amorphous mixed oxide of indium, gallium and zinc in the atomic proportions 1:3:6, Ga atom (with a share of the trapped electrons; neighbours O at 1.88, 1.88 and 1.95 Å; nearest metal Ga at 2.43 Å; 2.11 Å from the defect) at an O vacancy holding one H (charge -1; as H on metal; the missing O was bonded to 1 Ga and 3 Zn; nearest metals Zn at 1.9 Å, Zn at 2.0 Å, Ga at 2.1 Å, Zn at 2.7 Å and Ga at 2.8 Å) | LAK ΔSCF on r2SCAN geometries (remark: not checked against measurements; a learned potential made the glass; metals trap two of the electrons, and in HSE06 such forms are almost never as stable as charge +1; without the cell's charged background, about 0.2 eV higher per unit of positive charge) | core-level Ga 2p binding-energy shift (relative to its element's mean in the defect-free film) -0.45 eV
Ga-Zn-O in the amorphous phase (Ga:Zn at. ratio 2:1), Ga atom (with a share of the trapped electrons; neighbours O at 1.89, 1.89 and 1.94 Å; nearest metal Ga at 2.43 Å; 1.22 Å from the defect) at an O vacancy holding one H (charge -1; as H on metal; the missing O was bonded to 3 Ga; nearest metals Ga at 1.2 Å, Ga at 1.8 Å, Ga at 2.8 Å, Ga at 2.9 Å and Zn at 3.5 Å) | HSE06 ΔSCF on r2SCAN geometries (remark: not checked against measurements; a learned potential made the glass; metals trap two of the electrons; without the cell's charged background, about 0.2 eV higher per unit of positive charge) | core-level Ga 2p binding-energy shift (relative to its element's mean in the defect-free film) -0.50 eV
In-Ga-O in the amorphous phase (In:Ga at. ratio 1:5), Ga atom (with a share of the trapped electrons; neighbours O at 1.90, 1.92 and 1.98 Å; nearest metal Ga at 2.54 Å; 2.54 Å from the defect) at interstitial H (charge -1; as a hydroxyl; nearest metals Ga at 2.4 Å, Ga at 2.5 Å, Ga at 2.5 Å, Ga at 2.7 Å and Ga at 2.8 Å) | HSE06 ΔSCF on r2SCAN geometries (remark: not checked against measurements; a learned potential made the glass; metals trap two of the electrons, and in HSE06 such forms are almost never as stable as charge +1; without the cell's charged background, about 0.2 eV higher per unit of positive charge) | core-level Ga 2p binding-energy shift (relative to its element's mean in the defect-free film) -0.41 eV
Ga$_{2}$O$_{3}$ (amorphous), Ga atom (neighbours O at 1.87, 2.00, 2.05 and 2.06 Å; H at 1.52 Å; nearest metal Ga at 3.03 Å; 1.52 Å from the defect) at an O vacancy with one H 2.5 Å away (charge -1; as H on metal; the missing O was bonded to 3 Ga; the metals nearest to the vacant site are Ga at 1.1 Å, Ga at 1.6 Å, Ga at 2.5 Å, Ga at 3.1 Å and Ga at 3.4 Å) | HSE06 ΔSCF on r2SCAN geometries (remark: not checked against measurements; a learned potential made the glass; metals trap two of the electrons; without the cell's charged background, about 0.2 eV higher per unit of positive charge) | core-level Ga 2p binding-energy shift (relative to its element's mean in the defect-free film) -0.57 eV
amorphous Ga-Zn oxide (Ga:Zn = 1:1), Ga atom (with a share of the trapped electrons; neighbours O at 1.87, 1.89 and 1.96 Å; nearest metal Zn at 2.37 Å; 2.72 Å from the defect) at an O vacancy holding one H (charge -1; as H on metal; the missing O was bonded to 1 Ga and 2 Zn; nearest metals Zn at 1.5 Å, Zn at 2.1 Å, Ga at 2.7 Å, Ga at 2.9 Å and Ga at 3.4 Å) | r2SCAN ΔSCF (remark: not checked against measurements; a learned potential made the glass; metals trap two of the electrons; without the cell's charged background, about 0.2 eV higher per unit of positive charge) | core-level Ga 2p binding-energy shift (relative to its element's mean in the defect-free film) -0.97 eV
amorphous mixed oxide of indium, gallium and zinc in the atomic proportions 5:1:6, Ga atom (neighbours O at 1.85, 1.86 and 1.93 Å; H at 1.58 Å; nearest metal In at 3.05 Å; 1.58 Å from the defect) at an O vacancy holding one H (charge +1; as H on metal; the missing O was bonded to 2 In and 1 Ga; nearest metals Ga at 1.8 Å, In at 2.5 Å, In at 2.5 Å, Zn at 3.2 Å and In at 3.6 Å) | r2SCAN ΔSCF (remark: not checked against measurements; a learned potential made the glass; without the cell's charged background, about 0.2 eV higher per unit of positive charge) | core-level Ga 2p binding-energy shift (relative to its element's mean in the defect-free film) 0.13 eV
amorphous mixed oxide of indium, gallium and zinc in the atomic proportions 2:3:1, Ga atom (neighbours O at 1.83, 1.86 and 1.89 Å; H at 1.62 Å; nearest metal Ga at 2.81 Å; 1.62 Å from the defect) at an O vacancy with one H 3.4 Å away (charge -1; as H on metal; the missing O was bonded to 2 In, 1 Ga and 1 Zn; the metals nearest to the vacant site are In at 1.5 Å, In at 1.8 Å, In at 2.6 Å, In at 2.8 Å and Ga at 3.4 Å) | HSE06 ΔSCF on r2SCAN geometries (remark: not checked against measurements; a learned potential made the glass; metals trap two of the electrons, and in HSE06 such forms are almost never as stable as charge +1; without the cell's charged background, about 0.2 eV higher per unit of positive charge) | core-level Ga 2p binding-energy shift (relative to its element's mean in the defect-free film) -0.22 eV
amorphous mixed oxide of indium, gallium and zinc in the atomic proportions 1:4:1, Ga atom (with a share of the trapped electrons; neighbours O at 1.89, 1.94 and 1.95 Å; nearest metal Ga at 2.60 Å; 2.54 Å from the defect) at interstitial H (charge -1; as a hydroxyl; nearest metals Ga at 2.4 Å, Ga at 2.4 Å, Ga at 2.5 Å, In at 2.6 Å and Ga at 2.8 Å) | LAK ΔSCF on r2SCAN geometries (remark: not checked against measurements; a learned potential made the glass; metals trap two of the electrons, and in HSE06 such forms are almost never as stable as charge +1; includes a lasting rearrangement of the glass; without the cell's charged background, about 0.2 eV higher per unit of positive charge) | core-level Ga 2p binding-energy shift (relative to its element's mean in the defect-free film) -0.20 eV